First-principles data

## gaseous SiCl4, name: silicon tetrachloride
PBE0-D3(BJ)//ωB97X-D3(BJ) results
remark: not checked against measurements
vertical detachment energy of the anion: 2.90 eV

## gaseous PdCpF, name: (cyclopentadienyl)fluoropalladium
r2SCAN-D4//ωB97X-D3(BJ) results
remark: not checked against measurements
vertical detachment energy of the anion: 2.34 eV

## gaseous LaI2, name: lanthanum diiodide
CCSD(T)//ωB97X-D3(BJ) results
remark: not checked against measurements; probably a little low, as the bonds to iodine come out too short
vertical detachment energy of the anion: 1.70 eV

## gaseous BCl3(PMe3), name: trichloro(trimethylphosphine)boron
PBE0-D3(BJ)//ωB97X-D3(BJ) results
remark: not checked against measurements; the ion is at best metastable
VDE (anion optimizes to a loose complex of fragments): 2.02 eV